Computed values

We ran r²SCAN on Ba$_2$ScPd$_4$Sn$_3$ [P$\bar{4}$m2, No. 115] and found that its reflectance at 450 nm is 41 %, its reflectance at 550 nm is 52 %, its reflectance at 633 nm is 49 % and its reflectance at 650 nm is 51 %.